DFT results

When CHCHCHCCHO on the (111) surface of iridium is calculated with r²SCAN+rVV10//rev-vdW-DF2 (remark: the same calculation in rev-vdW-DF2 missed its lab check), the ΔE_form with CH4, H2O and H2 gases as the energy reference is 5.17 eV.